Q: What does r2SCAN+SOC give for NbVW2 intermetallic (Fm-3m)?
A: The volume per atom is 15.6 Å3/atom.